First-principles data

ωB97X-D3(BJ) gives the transition state of the gas-phase ligand exchange MoO2Cl2 + Al(N(CH3)2)3 → MoO2(N(CH3)2)Cl + Al(N(CH3)2)2Cl (singlet path, step 1 of 2) a Al-Cl distance (bond that the reaction forms) of 3.29 Å and a Al-Cl Mayer bond order (bond that the reaction forms) of 0.05. ωB97X-D3(BJ) predicts that gaseous AlCl2(NEtMe)⁻ (doublet, anion of: dichloro(ethylmethylamido)aluminium) has a Al-Cl distance (center to ligand) of 2.212 Å, a Al-N distance of 1.830 Å, a Cl-Al-Cl angle of 109 degrees and a Cl-Al-N angle of 107 degrees. ωB97X-D3(BJ) gives an intermediate of the gas-phase ligand exchange Al(CH3)2Cl + AlH3 → AlH(CH3)2 + AlH2Cl (singlet, with both the old and the new bonds) a Al-Cl distance (bond that the reaction breaks) of 2.31 Å, a Al-Cl Mayer bond order (bond that the reaction breaks) of 0.59, a Al-H distance (bond that the reaction breaks) of 1.70 Å, a Al-H Mayer bond order (bond that the reaction breaks) of 0.49, a Al-H distance (bond that the reaction forms) of 1.74 Å and a Al-H Mayer bond order (bond that the reaction forms) of 0.44. ωB97X-D3(BJ) predicts that gaseous AlCl2(NC4H8)⁻ (doublet, anion of: dichloro(pyrrolidino)aluminium) has a Al-Cl distance (center to ligand) of 2.212 Å, a Al-N distance of 1.827 Å, a Cl-Al-Cl angle of 110 degrees and a Cl-Al-N angle of 106 degrees.